{"formula": "MgZr₆Al", "sg": "Amm2", "xc": "PET-OMAD-S (machine-learned potential)", "VRH shear modulus G [GPa]": 37.21, "Young's modulus (Voigt–Reuss–Hill average) [GPa]": 97.23, "highest Γ-point phonon frequency of the simulation cell [cm⁻¹]": 294.0, "E − E(P4/mmm ordering) [meV per atom]": -0.228, "Hill-averaged Poisson ratio": 0.306, "aggregate compressional wave velocity V_P [km s⁻¹]": 4.739}
{"formula": "Mn₃CoIn₄", "sg": "P4/mmm", "xc": "MACE-MPA-0 (machine-learned potential)", "VRH shear modulus G [GPa]": 34.67, "Young's modulus (Voigt–Reuss–Hill average) [GPa]": 90.49, "second-order elastic constant C11 [GPa]": 107.3, "second-order elastic constant C12 [GPa]": 59.31, "second-order elastic constant C13 [GPa]": 67.73, "second-order elastic constant C33 [GPa]": 93.07}
{"formula": "Hg₄SSe₃", "sg": "P3m1", "xc": "Stillinger-Weber (force field)", "VRH shear modulus G [GPa]": 20.01, "Young's modulus (Voigt–Reuss–Hill average) [GPa]": 53.58, "second-order elastic constant C11 [GPa]": 83.81, "second-order elastic constant C12 [GPa]": 43.51, "second-order elastic constant C13 [GPa]": 39.15, "second-order elastic constant C33 [GPa]": 87.49}
{"formula": "Mn₆Al₂O", "sg": "P3̄m1", "xc": "MACE-MPA-0 (machine-learned potential)", "VRH shear modulus G [GPa]": 26.36, "Young's modulus (Voigt–Reuss–Hill average) [GPa]": 69.57, "second-order elastic constant C11 [GPa]": 103.6, "second-order elastic constant C12 [GPa]": 54.74, "second-order elastic constant C13 [GPa]": 46.26, "second-order elastic constant C33 [GPa]": 82.53}